First-principles data

## Mn<sub>3</sub>Co<sub>2</sub> [C2/m, no. 12], (100)-oriented surface, 8.2 Å film
MEAM (force field) results
surface energy: 1.73 J/m2

## BaSiSe<sub>3</sub> [C2/m, no. 12], (001)-oriented surface, 5.3 Å film
r²SCAN+SOC results
remark: doubtful: it includes the strain energy of another functional's geometry
surface energy: 0.15 J/m2

## RbBS<sub>2</sub> [R-3c, no. 167], (10-11)-oriented surface, 11.2 Å film
MS1 results
remark: doubtful: it includes the strain energy of another functional's geometry
surface energy: 0.16 J/m2

## MgSc<sub>3</sub>In<sub>2</sub> [P-3m1, no. 164], (10-10)-oriented surface, 8.6 Å film
DFT-r2SCAN results
surface energy: 1.25 J/m2

## Ba2AlSiP [P21/m], (010) surface, 4.3 Å film
DFT-PBEsol results
surface energy: 0.45 J/m2

## In<sub>5</sub>GaAs<sub>2</sub>Sb<sub>4</sub> [C2, no. 5], (100)-oriented surface, 20.1 Å film
DFT-PBEsol results
surface energy: 0.45 J/m2

## Ag2V3S6Te [P-62m], (10-10) surface, 14.1 Å film
r²SCAN+rVV10 results
remark: doubtful: it includes the strain energy of another functional's geometry
surface energy: 1.18 J/m2

## Ir<sub>3</sub>PtAl<sub>4</sub> [P4/mmm, no. 123], (110)-oriented surface, 8.2 Å film
DFT-HSE06 results
remark: doubtful: it includes the strain energy of another functional's geometry
surface energy: 2.27 J/m2

## GaSiO<sub>3</sub> [P-31m, no. 162], (10-11)-oriented surface, 10.1 Å film
vdW-DF2 results
remark: doubtful: it includes the strain energy of another functional's geometry
surface energy: 1.14 J/m2

## YNbN<sub>2</sub> [P6<sub>3</sub>/mmc, no. 194], (11-20)-oriented surface, 4.7 Å film
DFT (LDA) results
remark: doubtful: it includes the strain energy of another functional's geometry
surface energy: 2.89 J/m2

## ordered In<sub>0.8</sub>Ga<sub>0.2</sub>P<sub>0.4</sub>As<sub>0.6</sub> [C2, no. 5], (100)-oriented surface, 18.7 Å film
DFT-r2SCAN results
surface energy: 0.95 J/m2

## Pd<sub>2</sub>NiSb<sub>6</sub> [P-31m, no. 162], (11-20)-oriented surface, 13.2 Å film
SCAN+rVV10 results
remark: doubtful: it includes the strain energy of another functional's geometry
surface energy: 0.92 J/m2

## BeCdSe<sub>2</sub> [Pmc2<sub>1</sub>, no. 26], (010)-oriented surface, 13.9 Å film
DFT-PBEsol results
surface energy: 0.42 J/m2

## In<sub>2</sub>AlAs<sub>3</sub> [Cmc2<sub>1</sub>, no. 36], (110)-oriented surface, 12.4 Å film
optB88-vdW results
remark: doubtful: it includes the strain energy of another functional's geometry
surface energy: 0.61 J/m2

## Mn<sub>2</sub>GaGe [I4mm, no. 107], (100)-oriented surface, 8.1 Å film
DFT-PBEsol results
remark: doubtful
surface energy: 2.04 J/m2

## Mg<sub>6</sub>Pd<sub>5</sub>Sn [Immm, no. 71], (010)-oriented surface, 10.0 Å film
DFT-r2SCAN results
surface energy: 1.14 J/m2

## Mn<sub>2</sub>Rh<sub>3</sub>Ge [P-3m1, no. 164], (11-20)-oriented surface, 8.5 Å film
MACE-MPA-0 (machine-learned potential) results
surface energy: 1.69 J/m2

## LaPdP [P6<sub>3</sub>/mmc, no. 194], (11-20)-oriented surface, 8.5 Å film
r²SCAN+SOC results
remark: doubtful: it includes the strain energy of another functional's geometry
surface energy: 1.29 J/m2

## alpha-uranyl oxide [P-3m1, no. 164], (10-10)-oriented surface, 9.8 Å film
DFT-HSE06 results
surface energy: 0.63 J/m2

## SrHOI [Pnma, no. 62], (110)-oriented surface, 9.2 Å film
DFT-r2SCAN results
surface energy: 0.40 J/m2

## pyrite-type magnesium dioxide, (110)-oriented surface, 3.4 Å film
PET-MAD-S 1.6 (machine-learned potential) results
surface energy: 1.56 J/m2

## HfN [P63/mmc], (10-10) surface, 8.1 Å film
DFT-r2SCAN results
surface energy: 2.20 J/m2

## Ta<sub>5</sub>W<sub>4</sub> [I4/mmm, no. 139], (110)-oriented surface, 20.5 Å film
DFT-PBEsol results
surface energy: 2.97 J/m2

## Ba2Rh2Zn [R-3m], (11-20) surface, 4.4 Å film
DFT-r2SCAN results
surface energy: 0.64 J/m2